Computed values

ZrTeS [P-3m1], temperature: 300 | r²SCAN+rVV10 (remark: without scattering by electrons; metallic, and in good metals electrons carry most of the heat; the lattice part leaves out scattering by electrons, so may be too high) | maximum over directions of the lattice thermal conductivity (LTC) at room temperature using r²SCAN with a dispersion correction 10.7 W/(m K) | average LTC at room temperature excluding isotope scattering, from r2SCAN Boltzmann transport calculations 7.61 W/(m K) | lattice thermal conductivity along the a axis at room temperature from the Boltzmann transport equation with r2SCAN 10.71 W/(m K) | lattice thermal conductivity along the b axis at room temperature (BTE, r2SCAN) 10.71 W/(m K) | lattice thermal conductivity along [001] at room temperature obtained by solving the BTE with r2SCAN force constants 0.99 W/(m K)
chalcopyrite BeSnP2(100) surface | r²SCAN+rVV10 | surface energy σ 1.14 J/m2
Bi2TiO5 [Cmc21] | r²SCAN | K0 40 GPa
CaIrGa [Pnma] | r²SCAN | computed band gap 0.00 eV
trigonal SrAlGeF [P3m1, #156] | r²SCAN | K0 59 GPa
cubic ordered Ge0.125Si0.875 [P-43m, #215] | time-dependent r²SCAN | main EELS peak energy (TDDFT) 16.9 eV
orthorhombic ordered In0.5GaAl0.5O3 [Pna21, #33] | an optimally tuned hybrid (PBE-based) | tuned short-range exact-exchange mixing parameter 28.8 % | ⟨r²⟩ − ⟨r⟩² of the Wannier function used for tuning 0.99 Å²
orthorhombic CeFe2GeC [Cmcm, #63] | r²SCAN | mass per unit volume 7.52 g cm⁻³ | E_hull (compound itself excluded from the hull) 12 meV atom⁻¹ | cohesive energy 5.29 eV per atom | N(EF) 0.18 per eV per atom
tetragonal CdBe4Te5 [I-4m2, #119] | strained cells' stresses (r²SCAN+rVV10) | P-wave modulus (AMSET input) 100 GPa
Zn2GeSiAs4 [I-4] | r²SCAN | atomic volume 22.0 Å³ per atom
tetragonal Ti4CrBi2 [I4/mcm, #140] | Meep, on r²SCAN+rVV10 | extinction ratio of the wire-grid polariser at a wavelength of 365 nm 39.0 dB | wire-grid polarizer transmittance at 365 nm 64 %
monoclinic Na2MnSiO4 [Pc, #7] | HSE06, on the structure from r²SCAN, of the electrons alone, at long wavelengths | birefringence magnitude 0.021 | refr. index 1.605
orthorhombic Sc3ReO(100) surface [Cmcm, #63] | r²SCAN | surface energy σ 1.32 J/m2
Sc3TiN4 [Pm-3m] | G0W0@r²SCAN | G0W0 quasiparticle lifetime of electrons 2 eV above the Fermi level 4.0 fs | G0W0 electron inelastic mean free path at 2 eV 2.0 nm | G0W0 electron inelastic mean free path at 5 eV 0.79 nm | hot-hole lifetime at 2 eV (G0W0) 26.2 fs | hole λ_inel (2 eV, G₀W₀) 12.6 nm
orthorhombic Li3Sr3Ni4N4(100) surface [Immm, #71], spin-paired calculation | LDA | surface energy σ 1.03 J/m2
orthorhombic GdNiSi3(131) surface [Cmmm, #65] | r²SCAN+rVV10 | work function Φ 4.01 eV